Simulation summary

Q: What does r²SCAN+rVV10 give for the band of the antisymmetric Si-O stretch of O bonded to two Si and Y (one mode per cell) at the reacting site after the step Y-O-H* + HfCl4 → Y-O-HfCl3* + HCl (earlier: YCp3 binds at O-H and loses Cp as CpH, then H2O replaces the grafted group's Cp with OH, releasing CpH (twice)) on α-cristobalite SiO2(101) slab bearing 4.9 single silanols (≡Si-OH) per square nanometer of surface (A_cell = 1.6 nm²) (remark: one OH had gained or lost an atom beforehand, which the equation doesn't show; the product may have lower forms)?
A: The mean length of the stretching bonds is 1.643 Å, the Cartesian force constant between the bond's two atoms (along the bond) is 21.6 eV/Å² and the share of the named motion in the band is 65 %.